clean InN(0001)-2×2 with In adatoms, neutral Y atom on In's site, 1.30 nm² cell
functional: r2SCAN+rVV10
remark: its electronic state is in doubt
Bader charge of the Y atom (in the fifth atomic layer): 2.01 e